Within r2SCAN+SOC, vanadium at the Si position (site 1 of 2) in monoclinic O₂Si (C2/c) (doped with 16.7% vanadium) is found to have a total magnetic moment per cell of 1 Bohr magnetons, a largest local magnetic moment (spin contribution) of 0.920 Bohr magnetons and a maximum magnitude of the site-projected orbital moment of 0.011 Bohr magnetons. Mg at the Ta position (Mg_Ta) in orthorhombic O₅Ta₂ (Cmmm) (substituted fraction x = 1/8) was studied in r²SCAN, where its total magnetic moment per cell equals 3 Bohr magnetons and its largest local magnetic moment (spin contribution) equals 0.953 Bohr magnetons. Within r²SCAN, Bi at the Mg position (Bi_Mg) in rutile F₂Mg (substituted fraction x = 1/8) is found to have a total magnetic moment per cell of 1 Bohr magnetons. Within r2SCAN+D3(BJ)-ATM, Hf at the Bi position (Hf_Bi) in monoclinic BBiO₃ (P2₁/c) (substituted fraction x = 1/8) is found to have a total magnetic moment per cell of 1 Bohr magnetons and a largest local magnetic moment (spin contribution) of 0.210 Bohr magnetons. As at the S position (As_S) (site 2 of 5) in triclinic B₃KS₅ (P1) (substituted fraction x = 1/20) was studied in GGA-PBEsol, where its total magnetic moment per cell equals 0.999 Bohr magnetons and its largest local magnetic moment (spin contribution) equals 0.314 Bohr magnetons. Re at the Ge position (Re_Ge) in thortveitite-type Ge₂O₇Sc₂ (substituted fraction x = 1/6) was studied in MS0, where its total magnetic moment per cell equals 1 Bohr magnetons and its largest local magnetic moment (spin contribution) equals 0.804 Bohr magnetons. Within HSE06, a neutral vacancy on the Be sublattice (V_Be) in tetragonal BeCu₂I₄ (I4̄2m) (supercell size: 35 atoms) (remark: doubtful) is found to have a total magnetic moment per cell of 2 Bohr magnetons. Hf at the Ta position (Hf_Ta) (site 2 of 2) in monoclinic LaLuO₈Ta₂ (P2) (substituted fraction x = 1/4) was studied in MS0, where its total magnetic moment per cell equals 1 Bohr magnetons and its largest local magnetic moment (spin contribution) equals 0.369 Bohr magnetons. Vanadium at the Ti position (site 1 of 2) in hexagonal BaO₃Ti (substituted fraction x = 1/6) was studied in DD-PBE0, where its total magnetic moment per cell equals 1 Bohr magnetons and its largest local magnetic moment (spin contribution) equals 0.942 Bohr magnetons. As at the S position (As_S) in tetragonal Be₂SSe (P4̄m2) (doped with 6.25% arsenic) was studied in r2SCAN+D3(BJ), where its total magnetic moment per cell equals 1 Bohr magnetons and its largest local magnetic moment (spin contribution) equals 0.266 Bohr magnetons. Within PBEsol+SOC, Au at the W position (Au_W) in monoclinic O₄SrW (C2/c) (substituted fraction x = 1/4) (remark: doubtful: the moment doesn't fit the electron count, so bands are partly filled on this k-mesh) is found to have a total magnetic moment per cell of 2.762 Bohr magnetons, a largest local magnetic moment (spin contribution) of 0.563 Bohr magnetons and a maximum magnitude of the site-projected orbital moment of 0.033 Bohr magnetons. Within rVV10, Zr at the Bi position (Zr_Bi) (site 3 of 3) in monoclinic Bi₃InTe₆ (Cm) (substituted fraction x = 1/9) (remark: doubtful: the moment doesn't fit the electron count, so bands are partly filled on this k-mesh) is found to have a total magnetic moment per cell of 0.693 Bohr magnetons and a largest local magnetic moment (spin contribution) of 0.051 Bohr magnetons.